| Crystal | Space group | Case | Method | Remark | Result |
|---|---|---|---|---|---|
| Sr-Ag-In compound Sr2Ag3In6 | P-62m, hexagonal | (10-10) surface, 21.9 Å slab | hybrid DFT (HSE06) | doubtful | average DOS within approximately ±0.2 eV of the Fermi level 0.307 states/eV per atom |
| D019 Fe3Ga | P63/mmc | (10-10) surface, 13.2 Å film | HSEsol | - | average DOS within approximately ±0.2 eV of the Fermi level 0.331 states/eV per atom; degree of spin polarisation around EF -26.89 %; largest local spin magnetic moment μ_spin 3.038 μB |
| Pd-Zn compound Pd2Zn5 | - | slab model of the (100) surface, ~13 Å thick, outermost Zn replaced by Mg | GAM | - | average DOS within approximately ±0.2 eV of the Fermi level 0.379 states/eV per atom |
| RuCu | - | (11-20) film, about 8 Å thick, with Co for the outermost Ru | BEEF-vdW | - | average DOS within approximately ±0.2 eV of the Fermi level 1.206 states/eV per atom; degree of spin polarisation around EF -8.20 %; largest local spin magnetic moment μ_spin 1.661 μB |
| double perovskite MgLa2RhO6 | - | (010) surface, 11.2 Å slab | SOGGA | - | average DOS within approximately ±0.2 eV of the Fermi level 0.470 states/eV per atom; degree of spin polarisation around EF -72.58 %; largest local spin magnetic moment μ_spin 0.589 μB |
| calcium iridium aluminum silicide Ca3IrAl3Si2 | - | slab model of the (10-10) surface, ≈12-Å-thick layer with the outermost Ca substituted by Ba, indices in the ordered crystal's lattice basis | DFT (r2SCAN) | - | average DOS within approximately ±0.2 eV of the Fermi level 0.569 states/eV per atom |
| Ta-Pt-Ni compound Ta4PtNi | - | slab model of the (101) surface, approximately 8 Å thick | BEEF-vdW | - | average DOS within approximately ±0.2 eV of the Fermi level 0.964 states/eV per atom |
| Sr-Ca-Ag compound SrCaAg2 | - | slab model of the (110) surface, ~11 Å thick, outermost Ca replaced by Mg | DFT (r2SCAN) | doubtful | average DOS within approximately ±0.2 eV of the Fermi level 0.491 states/eV per atom |